| crystal | case | functional | remark | valence-band maximum (VBM) of the upper half-slab on the absolute vacuum scale [eV] | CBM of the slab's upper half vs. vacuum [eV] |
|---|---|---|---|---|---|
| H-terminated Ge(111) (one H per top Ge atom) with 2.4 H per nm² replaced by Cl | surface area of 1.25 nm² per cell | r2SCAN+rVV10 | this method missed its lab check on level shifts | -5.37 | -4.58 |